Calculated properties

Formula  Theory  Remark  Smallest bond length between Al of the adsorbate and Mo of the surface [Å]  Smallest bond length between C of the adsorbate and Mo of the surface [Å]  Longest intra-adsorbate Al-C bond length [Å]
Mo(321) with adsorbed Al(CH3)3  rev-vdW-DF2  some starts fell apart, so it may be short-lived  2.75  2.26  2.27